DFT results

## ligand-exchange pathway from TiF4 + AlH3 to TiHF3 + AlH2F in the gas phase
PBE0-D3(BJ)//ωB97X-D3(BJ) results
remark: not checked against measurements
enthalpy change of the reaction at 298 K: 13.4 kJ mol⁻¹

## gas-phase reaction Al(N(CH3)2)2(CH3O) → Al(N(CH3)2)(CH3N)(CH3O) + CH3
optB88-vdW//PBE0-D3(BJ) results
remark: not checked against measurements
reaction enthalpy Δ_rH at T = 298 K: 347.3 kJ mol⁻¹

## the gas-phase reaction SiI3N(C(CH3)(NCH3))(CH3) → SiI3NHCH3 + CH3NCCH2
RPBE//PBE0-D3(BJ) results
remark: not checked against measurements
reaction enthalpy Δ_rH at T = 298 K: 96.9 kJ mol⁻¹

## gas-phase reaction Hf(N(CH3)2)3Cp → Hf(N(CH3)2)2(CH3N)Cp + CH3
optB88-vdW//PBE0-D3(BJ) results
remark: not checked against measurements
reaction enthalpy Δ_rH at T = 298 K: 304.4 kJ mol⁻¹